DFT results

formula	system	functional	remark	result
a free-standing (111) film of 5 cation layers cut from polar orthorhombic (Pca21) HfO2	polar axis c, at +1.5% biaxial strain, with 1 × (OH⁻ added on the positive face and H⁺ added on the negative face) per 46 Å² cell	LDA on r²SCAN+rVV10 geometries	not checked against measurements	E$_{surf}$ (mean of both faces, relative to the equally strained crystal and free H2O at 0 K) 1.24 J m⁻²; energy relative to the bulk monoclinic (P21/c) phase without strain and free H2O at 0 K 442.5 meV per cation; bulk energy difference ΔE (equally strained parent crystal minus unstrained monoclinic P21/c) 84.3 meV per cation; energy of reaction of the pristine film with H$_2$O, per charge pair formed on its faces (negative if exothermic) -2.570 eV
free-standing (110) slab of polar orthorhombic (Pca21) ZrO$_2$ with 8 cation layers	polar axis: c, adsorbates: none	one-shot HSE06 on r²SCAN+rVV10 orbitals and geometries	not checked against measurements	E$_{surf}$ (mean of both faces) 1.53 J m⁻²; total energy relative to the bulk m-phase (P21/c) 506.5 meV per cation; bulk energy difference ΔE, parent phase minus monoclinic (P21/c) phase 62.4 meV per cation
free-standing (100) slab of monoclinic (P21/c) Hf$_{0.5}$Zr$_{0.5}$O$_2$ with 6 cation layers	27 Å² in-plane cell with alternate Hf and Zr layers, 2 O removed and 2 NH substituted at each of the two surfaces	r²SCAN on r²SCAN+rVV10 geometries	not checked against measurements	E$_{surf}$ (mean of both faces, relative to the crystal and free NH3 and H2O at 0 K) 2.89 J m⁻²; energy with respect to the bulk monoclinic (P21/c) phase and isolated NH$_3$ and H$_2$O molecules at 0 K 824.1 meV per cation; surface functionalization energy per O replaced by NH (from the bare film, reactant NH$_3$, byproduct H$_2$O, negative if downhill) 0.900 eV